CaRu2S5O (space group Cm) by LDA -> density of states within about 0.4 eV of the Fermi level 0.446 states/eV per atom
orthorhombic ordered Sn$_{0.375}$Ge$_{0.625}$ (space group #25), $\mathrm{Bi_{Sn}}$ defect (site 1 of 3), 1-in-12 replacement by PBEsol -> density of states within about 0.4 eV of the Fermi level 0.186 states/eV per atom
rhombohedral Pd$_{5}$Sn (space group #155), $\mathrm{H_{i}}$[0] defect, 24 atoms per supercell by r2SCAN -> density of states within about 0.4 eV of the Fermi level 0.608 states/eV per atom
rhombohedral Sn$_{3}$S$_{2}$SeTe$_{3}$ (space group #146) by MS-B86bl -> density of states within about 0.4 eV of the Fermi level 0.278 states/eV per atom
tetragonal monostrontium ruthenate (space group #140), $\mathrm{Zr_{Sr}}$ defect, 1-in-8 replacement by r2SCAN -> density of states within about 0.4 eV of the Fermi level 0.350 states/eV per atom, spin polarisation near the Fermi level -91.06 %, net spin moment of the cell 14 μB, largest spin moment on one atom 1.102 μB
Pd6InSb (space group P-6m2) by OFR2 -> density of states within about 0.4 eV of the Fermi level 0.450 states/eV per atom
cubic V$_{3}$W$_{5}$ (space group #229), $\mathrm{Mo_{W}}$ defect (next to 8 W), 1-in-20 replacement by HSE12s -> density of states within about 0.4 eV of the Fermi level 0.535 states/eV per atom
tetragonal Y$_{2}$ScAu$_{2}$ (space group #127) by PBEsol -> density of states within about 0.4 eV of the Fermi level 1.186 states/eV per atom
orthorhombic Au$_{2}$Ag (space group #70), $\mathrm{Mg_{Ag}}$ defect, 1-in-8 replacement by HISS -> density of states within about 0.4 eV of the Fermi level 0.235 states/eV per atom
cubic V$_{6}$GeSb (space group #200), $\mathrm{Zn_{Ge}}$ defect, 1-in-4 replacement by HSEsol (remark: doubtful: the cell isn't fully relaxed) -> density of states within about 0.4 eV of the Fermi level 0.781 states/eV per atom
AgSn2 (space group I4/mmm), neutral Sn vacancy, 27-atom cell by r2SCAN -> density of states within about 0.4 eV of the Fermi level 0.390 states/eV per atom
trigonal Pt$_{2}$Ge (space group #157), $\mathrm{Au_{Pt}}$ defect (11-fold site), 1-in-18 replacement by r2SCAN+rVV10 -> density of states within about 0.4 eV of the Fermi level 0.159 states/eV per atom